Computed values

PdAu2 in R-3m, No. 166; r2SCAN meta-GGA; Im ε_inter at ħω = 3 eV: 9.6; Im ε_inter at ħω = 5 eV: 4.6
CoGa2Al6 in Immm; r2SCAN meta-GGA; Im ε_inter at ħω = 0.5 eV: 45; Im ε_inter at ħω = 0.75 eV: 23; Im ε_inter at ħω = 1 eV: 13; Im ε_inter at ħω = 1.25 eV: 12; Im ε_inter at ħω = 1.5 eV: 11; Im ε_inter at ħω = 2 eV: 22